Within r2SCAN+rVV10, Cl4 Cu2 F1 K1 (P-1) is found to have a calculated band gap of 0.45 eV.
Ga2 Mo1 O6 (Pbcn) was studied in DFT-r2SCAN, where its calculated band gap equals 2.34 eV.